Calculated properties

SevenNet-0 (machine-learned potential) gives SrHOI (#186) a V/N of 23 Å³/atom. DFT-PBEsol gives Ag2ZnSiO4 (#7) (uniaxial strain ∥ [001]: +1%) a total energy per atom referenced to zero strain of 0.189 meV atom⁻¹ and a stress along the uniaxial loading direction (positive for tension) of 0.480 GPa. GW (G0W0@r2SCAN) gives NaHClF (#31) a calculated band-gap energy of 8.6 eV. DFT (LDA) predicts that GeSb2Se4 (#166) (uniaxial strain ∥ [0001]: -0.75%) (remark: without LO-TO splitting) has a highest optical phonon frequency at Γ of 210 cm-1. r2SCAN+rVV10 gives Sb4O4TeS (Cmmm) a formation energy of -0.9 eV per atom. DFT-PBEsol predicts that LaIn2 (Fd-3m) has a total EPC strength λ of 0.719 and an electron MFP at room temperature of 4.587 nm. DFT-PBEsol predicts that Y2In2S (#166) has a density of states within about 0.2 eV of the Fermi energy of 0.612 states/eV per atom. DFT-r2SCAN gives Ba3SrHf2S8 (#5) a ⟨dNN⟩ (Hf site, 4-fold coordination) of 2.391 Å. DFT-r2SCAN predicts that NaBaAgSnTe2S2 (#5) has an effective mass of electrons of 0.57 m0. DFT-PBEsol predicts that Ca2Mg3InZn4 (#21) (remark: doubtful) has an energy of mixing ΔE_mix (reference states: CaMg2Zn2 and CaIn2Zn2, both in space group I4/mmm) of -17.80 meV atom⁻¹. PET-MAD-S 1.6 (machine-learned potential) gives Hg3Zn2Se5 (#44) (remark: without LO-TO splitting) a highest optical phonon frequency at Γ of 211 cm-1. DFT-HSE06 gives Ag2Pd2SnSb (#99) a calculated band-gap energy of 0.0 eV. DFT-r2SCAN gives In2GaAuO6 (#2) a calculated lowest direct band-gap energy E_dir of 2.293 eV. DFT-r2SCAN predicts that InBSb2 (#115) has a lowest zone-center optical phonon frequency (negative if imaginary) of 27.06 cm-1. LDA (VWN) gives Ti5Ru4Al (#123) a density of states within about 0.2 eV of the Fermi energy of 0.513 states/eV per atom. DFT-HSE06 gives LaYO2 (R-3m) (at 1.5 GPa) a calculated band-gap energy of 0.0 eV.